Calculated properties

Task: estimate the r2SCAN+rVV10 result for K2TaBr6 (P2_1/c).
Answer: magnetisation 0.042 T

Q: What does r²SCAN give for PtZnIn (F-43m)?
A: The plasma frequency is 7.98 eV, the rms Fermi velocity is 11.2 ×10⁵ m/s and the resistivity times mean free path is 8.99 ×10⁻¹⁶ Ω m².

Task: estimate the r²SCAN result for Hf3ZrN3 (I-43m).
Answer: nearest neighbours (Hf–N) 2.19 Å and nearest neighbours (Zr–N) 2.29 Å

Task: estimate the r2SCAN+U+rVV10 result for CuIBr (P2_1/c).
Answer: unscreened plasma energy of free electrons 3.02 eV, least unscreened plasma energy over polarisations 0.56 eV, lowest plasmon 3.60 eV, width of clear window above plasmon 1.57 eV, plasmonic quality −ε1/ε2 at 633 nm 0.47 and sunlight absorbed by an opaque piece 65 %